{"formula": "LaCuO3", "sg": "R-3c", "xc": "DFT-r2SCAN", "bulk modulus K [GPa]": 176}